Computed values

formula & system & functional & remark & result \\
\hline
C dangling bond (three Si back bonds) near the interface of SiO2 with the polar faces of 4H-SiC & 0.8 Å into the 4H-SiC from interface 2, the C face, (000-1), of 4H-SiC against SiO2, total charge 0, reaction: among the atoms of C• + HCl, a step that breaks Cl-H and forms Si-Cl and O-H & HSE06 & one path at one site in one model; not checked against measurements & reaction energy (final less initial state) 1.28 eV \\
the reaction Hf(NH3)CpCl2* → Hf(NH3)CpCl* + Cl* on Hf/N-terminated HfN(100) & - & harmonic transition-state theory on rev-vdW-DF2 & this method missed its lab check on barriers; the program warned about an electronic state & log10 of the forward rate constant in s⁻¹ (200 °C) 9.0; log10 of the forward rate constant in s⁻¹ (300 °C) 9.7; log10 of the forward rate constant in s⁻¹ (400 °C) 10.2; log10 of the backward rate constant in s⁻¹ (300 °C, per site at unit coverages) 8.9 \\
the reaction CuCl* → Cu* + Cl* on Al-terminated θ-CuAl2(001) precovered with 4.1 CH3 per nm² & 1.46 nm² cell & optB88-vdW//rev-vdW-DF2 & this method puts whole depositions too far uphill; the surface itself rearranges; an adsorbed state may be short-lived; it may split as it lands; an adsorbed atom has sunk below the surface & reaction energy (each species adsorbed separately) -0.60 eV \\
the reaction cyclo[C(CH2CH3)CH2CH2CHCH]* → EtCpH* + H* on Si-terminated NiSi2(111) & EtCpH: 1-ethylcyclopentadiene & RPBE//rev-vdW-DF2 & not checked against measurements & reaction energy (each species adsorbed separately) 0.45 eV \\
H2O adsorbed on Pt(111)-(2×2)-O with 0.25 ML O in fcc hollows & undissociated, 0.94 molecules/nm² & r²SCAN+rVV10 & - & deformation energy of the surface 0.04 eV; deformation energy of the adsorbate 0.01 eV; interaction energy of the deformed adsorbate and surface -0.67 eV; nonlocal dispersion term of the adsorption energy -0.17 eV; zero-point energy change on adsorption 0.09 eV; highest harmonic wavenumber of the adsorbate 3778 cm-1 \\
In-Ga-Zn oxide (amorphous, 5:1:3 metal atomic ratio) & O atom (bonded to 1 In, 1 Ga and 1 Zn at 1.83 to 1.99 Å), defect-free quenched configuration #3 & r2SCAN & such values missed their lab check; a learned potential made the glass & quadrupole coupling C_Q of ¹⁷O 5.02 MHz; field-gradient asymmetry η 0.26 \\
surface-bound IrH(PF3)4 on IrSi (011) in the b < a < c axis setting, Si-terminated & - & detailed balance with unit sticking on rev-vdW-DF2 & this method missed its lab check on binding energies & log10 of the desorption rate constant in s⁻¹ (200 °C) 9.8; log10 of the desorption rate constant in s⁻¹ (300 °C) 11.3; log10 of the desorption rate constant in s⁻¹ (400 °C) 12.4 \\
pristine CoSi2(111) terminated by a complete Si–Co–Si triple layer & I atom (bonded to Si, and to Co of the surface) of intact adsorbed SiH2I2, at a coverage of 0.91/nm² & r²SCAN+rVV10 & at best metastable, as a reacted form is lower & bond length I-Si 2.53 Å; bond length I-Co (to the surface) 2.68 Å; height above the adsorbate-free surface's top heavy atom 2.3 Å \\
Si(OEt)4 adsorbed on amorphous SiO2 with 4.1 Si-CH3 per nm² & undissociated, 0.69 molecules/nm² & rev-vdW-DF2//r²SCAN+rVV10 & not checked against measurements; one small patch, and a learned potential made the glass & adsorption energy (negative if bound) -0.71 eV \\
rutile TiO2 with 3 Sc substituting for Ti and 1 Sc interstitial per 16 formula units & minimum-energy configuration among those examined, no residual stress, sp. gr. P1, rutile parent-cell axes (a ≤ b) & PBEsol & not checked against measurements; the rutile cell can't hold a distortion that may lower it; undoped rutile TiO2 comes out much too soft; includes local shifts around the defects & mean polar displacement of Ti along a 0.012 Å; mean polar displacement of Ti along b 0.008 Å; mean polar displacement of Ti along c 0.025 Å; ionic polarization from formal charges 3.4 μC/cm² \\
gaseous InO2 & name: indium dioxide & B2GP-PLYP-D3(BJ)//ωB97X-D3(BJ) & not checked against measurements & vertical ionization energy 9.96 eV; vertical electron affinity 3.61 eV; adiabatic electron affinity 3.73 eV; anion vertical detachment energy 3.88 eV \\
adsorbed AlHI on Al-terminated Al3Ti(110) & - & rev-vdW-DF2 & - & net Bader charge on the adsorbate -0.72 e; work function change on adsorption (one adsorbate per 1.4 nm²) 0.30 eV; highest harmonic wavenumber of the adsorbate 1231 cm-1 \\
the gas-phase reaction GaMe2(NEtMe) → GaHMe2 + MeN=CHMe & - & transition-state theory on CCSD(T)//PBE0-D3(BJ) & not checked against measurements & log10 of the high-pressure rate constant in s⁻¹ (200 °C) -4.3; log10 of the high-pressure rate constant in s⁻¹ (300 °C) -1.3; log10 of the high-pressure rate constant in s⁻¹ (400 °C) 0.9 \\
bare amorphous InGaZnO4 & C atom (in C2H3O2; bonded to 3 H and C) of reacted acetic acid (split into C2H3O2 (on In and Zn) and H (on O)), coverage 0.86 per nm² & HSE06 ΔSCF on r²SCAN+rVV10 geometries & not checked against measurements; one small patch, and a learned potential made the glass; other products may be lower & core-level C 1s binding-energy shift (relative to C bonded to 3 H and C in gaseous AcOH) -0.32 eV \\
atomic Si overlayer on the Ni-Si co-terminated (111) face of NiSi & 1.16 nm² surface supercell & RPBE//rev-vdW-DF2 & not checked against measurements & mean formation energy per adsorbate (0.9 per nm², against SiH4(g) and H2(g)) -0.48 eV; mean formation energy per adsorbate (2.6 per nm², against SiH4(g) and H2(g)) -0.46 eV; mean formation energy per adsorbate (13.0 per nm², against SiH4(g) and H2(g)) 0.02 eV \\
anatase polymorph of GeO2 & relaxed to zero stress & LDA & the same calculation in r2SCAN+rVV10 missed its lab check & energy relative to the rutile phase 267.6 meV per formula unit \\
iridium (111) surface, bare before adsorption, with 3.9 × 10¹⁴ N atoms/cm² adsorbed & reaction N(g) → N(surface), surface unit cell of 0.76 nm² & RPBE//r²SCAN+rVV10 & r2SCAN+rVV10 missed its lab check & mean reaction energy (from zero up to this coverage) -4.80 eV \\
hafnon (hafnium silicate) & vacancy–vacancy defect pair (V_Hf–V_O), lowest-energy configuration for each charge state & HSE06 & not checked against measurements & change in formation energy at a hydrostatic volume change of -1.5% (charge -2, Fermi level at the valence band top) 189 meV; change in formation energy at a hydrostatic volume change of +1.5% (charge -2, Fermi level at the valence band top) -239 meV; change in formation energy at -2% biaxial strain in the (001) plane (charge -2, Fermi level at the valence band top) 59 meV; change in formation energy at +2% biaxial strain in the (001) plane (charge -2, Fermi level at the valence band top) -349 meV; change in formation energy at -1% strain under uniaxial stress along [100] in the most favourable orientation (charge -2, Fermi level at the valence band top) -6 meV; change in formation energy at +1% strain under uniaxial stress along [100] in the most favourable orientation (charge -2, Fermi level at the valence band top) -108 meV \\
fluorite calcium fluoride & sodium-for-calcium substitution (Na_Ca), charge -1, atom: Ca with 8 F at 2.30 to 2.38 Å, 3.8 Å from the defect & r2SCAN & - & Bader charge of Ca (ground state) 1.69 e; change in the Bader charge of Ca (from the perfect crystal) 0.00 e \\
wurtzite polymorph of GaN & (0001) film with εxx = εyy = -2% in the film plane, single domain & r2SCAN & not checked against measurements & piezoelectric constant e33 0.52 C/m²; piezoelectric constant e31 -0.61 C/m²; piezoelectric constant e15 -0.39 C/m²; piezoelectric constant e31,f of a clamped film -0.73 C/m² \\
gas-phase DEA reaction SnBrI3 + e⁻ → SnI3 + Br⁻ & - & ωB97M-V//ωB97X-D3(BJ) & not checked against measurements & thermochemical threshold energy at 0 K -0.42 eV \\
cyclo[CH2CH2CH2CH2CHCH] adsorbed on Cu(111) & - & rev-vdW-DF2 & - & longest C-C bond length within the adsorbate 1.53 Å \\
single Ge-for-Si substitution 2.3 Å deep in the Mo/Si-terminated (110) slab of tetragonal MoSi2 & - & r²SCAN+rVV10 on rescaled rev-vdW-DF2 geometries & the same calculation in rev-vdW-DF2 missed its lab check on pure metals & substitution energy (Ge taken from solid Ge, Si returned to solid Si) 0.72 eV; segregation energy (from the like site 4.5 Å deep, negative if this site is favored) 0.07 eV \\
Ta(110) (clean surface) & ordered monolayer of the phosphonic acid C12H27O3P (R-PO(OH)2 → RPO3H* + ½ H2, R = dodecyl) & rev-vdW-DF2 & not checked against measurements; a small difference, which magnifies errors & reaction energy per added molecule (on going from 3.72 to 4.35 per nm², negative if favourable) -5.1 eV; reaction energy per added molecule (on going from 4.35 to 5.21 per nm², negative if favourable) -3.0 eV \\